DFT results

When Pt1 S3 Se1 Sn1 (C2/m) is calculated with DFT-r2SCAN (remark: without LO-TO splitting), the highest optical phonon frequency at Γ is 335 cm^-1.
When Ca2Pb3O8 (C2/m) (at 15 GPa) is calculated with vdW-DF3-opt2, the calculated minimum direct energy gap is 1.672 eV.
When vanadium indium fluoride (VInF3) (Pm-3m) is calculated with TPSSh, the net magnetic moment μ is 0.00 μ_B/atom.
We ran DFT-PBEsol on gold manganese antimonide (AuMnSb) (P4/nmm) (remark: not the ground state) and found that its calculated bandgap energy is 0.00 eV.
We ran DFT-r2SCAN on chalcopyrite Ga2PAs and found that its ρ is 4.748 g/cm3, its mean nearest-neighbor separation is 2.387 Å, its unit-cell edge length a is 5.559 Å, its lattice parameter c is 11.11 Å and its avg. NN distance at the Ga site (4 neighbors) is 2.407 Å.
We ran PBEsol+D3(BJ) on CH3Cl (Cmc2_1) (at a pressure of 6 GPa) and found that its atomic volume is 8.2 Å³/atom.
When CaMgBi intermetallic (I4/mmm) is calculated with DFT-PBEsol, the bulk modulus B0 is 41 GPa.
When Ca1 N1 Sb1 (P2_1/m) is calculated with DFT-r2SCAN, the bulk modulus B0 is 58 GPa.
When lanthanum gold zinc germanide (LaAuZn2Ge) (I4mm) is calculated with DFT-r2SCAN, the ρ is 8.880 g/cm3, the mean nearest-neighbor separation is 2.704 Å, the unit-cell edge length a is 4.269 Å, the lattice parameter c is 11.07 Å and the avg. NN distance at the La site (16 neighbors) is 3.389 Å.
When CaMgAu2 (P4/mmm) (+1.2% shear strain between [100] and [001]) is calculated with DFT-r2SCAN, the calculated bandgap energy is 0.00 eV.
We ran SevenNet-l3i5 (machine-learned potential) on Cr10MnCu (C2/m) and found that its Voigt–Reuss–Hill shear modulus is 63.20 GPa, its VRH Young's modulus is 172.1 GPa, its highest zone-center phonon frequency of the computed cell is 337.8 cm^-1, its mixing enthalpy with respect to Cmmm Cr5Cu and Cmmm Cr5Mn is 8.606 meV/atom, its ν (Hill average) is 0.361 and its vL (polycrystal) is 6.166 km/s.
We ran GFN1-xTB (tight binding) on indium aluminum phosphide (InAl3P4) (P3m1) and found that its atomic volume is 22.7 Å³/atom.